DFT results

Within r2SCAN, AlCu(211) surface (Pm-3m) is found to have a work function of 4.56 eV.

NbSbTi2(103) surface (P4/mmm) was studied in PBEsol, where its work function equals 4.32 eV.

Within r2SCAN, Ni3Sn-type MoRh3(20-21) surface is found to have a work function of 4.89 eV.

Al4CN3Ti8(10-10) surface (P-3m1) was studied in r2SCAN, where its work function equals 4.00 eV.

CuHf2Si4(150) surface (Cmcm) was studied in r2SCAN, where its work function equals 4.61 eV.

Within r2SCAN, P3Y4(0001) surface (R-3m) is found to have a work function of 3.98 eV.

Within r2SCAN, the (0001) surface of La6ZrO12 (R-3) is found to have a work function of 5.71 eV.

Au6ORb12(0001) surface (R-3) was studied in r2SCAN+rVV10, where its work function equals 1.95 eV.